DFT results

Crystal; System; Functional; Remark; Result
O vacancy near the interface of HfO2/SiO2 on Si(001); in amorphous HfO2, 4.5 Å from the first SiO2/HfO2 interface (interface 2), site coordinated by 3 Hf; r2SCAN; "one site in one model; one charge is only metastable; the glass itself may hold the carrier; not converged with the cell's size; a lower structure may be missing; the same calculation in HSE06 missed its lab check"; E(+2/0) − EV, with EV of Si 1.07 eV
Si(001)/SiO2 interface; Si dangling bond (backed by three Si, a model of the Pb1 centre) near the interface, depth in Si = 0.7 Å, relative to interface 2; HSE06; "one site in one model; one charge is only metastable; this method failed its lab check"; E(+1/0) − EV, with EV of Si -0.14 eV
Si(001)/Si4O5N2 interface; Si dangling bond (backed by three Si, a centre of the Pb family) near the interface, depth in Si = 0.9 Å, relative to interface 1; HSE06; "one site in one model; one charge is only metastable; this method failed its lab check"; "E(+1/0) − EV, with EV of Si -0.16 eV; trap depth below the Si conduction band, +1/0 transition 1.28 eV; (+1/0) charge transition level above the VBM of amorphous Si4O5N2 2.34 eV; energy from the +1/0 transition level up to the amorphous Si4O5N2 CBM 3.66 eV"
H interstitial near the Si3N4–Si(001) interface; Δz = 0.5 Å into Si from interface 1, 1 N bonded in the +1 state, 1 Si in the -1 state; TASK; "one site in one model; its depth differs with its charge; the same calculation in HSE06 missed its lab check"; E(+1/-1) − EV, with EV of Si 0.54 eV
interstitial H near the interface of Al2O3 on Si(001); 0.2 Å into the Si from interface 2, the lower (001) face of Si against Al2O3, bonded to 1 O at charge +1, bonded to 1 Si at charge -1; HISS; "one site in one model; not converged with the cell's size; its depth differs with its charge; the same calculation in HSE06 missed its lab check"; E(+1/-1) − EV, with EV of Si 0.81 eV